Formula  Symmetry  Case  Theory  Remark  Result
α-quartz silica  P3_221  As_{Si}-Al_{Si}, charge +1, spin 1/2, about C1 symmetry, nucleus: As with 4 O at 1.65 to 1.68 Å, part of the defect, 4.05 Å from the atom with the most spin  DD-PBE0 on HSE06 geometries  HSE06, which gave the structure, may spread the hole too far  ⁷⁵As NQCC -36.4 MHz; net spin within the atom's Voronoi cell 0.000 electrons
Lu-doped wurtzite AlN with Lu on 41.7% of cation sites  -  zero stress, single Al28Lu20N48 SQS, homogeneous polarization switching via the nonpolar h-BN-like phase  LDA  not checked against measurements  activation barrier for ferroelectric switching 93.8 meV per formula unit; energy difference between the reversed and initial states at fixed dopant positions -5.7 meV per formula unit; ferroelectric polarization Ps along c, half of the total reversal 2P_s 102.8 μC/cm²